Calculated properties

PtAg2F (R-3m, rhombohedral) was studied in r²SCAN, where its formation energy equals -0.6 eV per atom. Within PBEsol, Mg4MnRh6P6 (Im-3m) is found to have a formation energy of -0.8 eV per atom.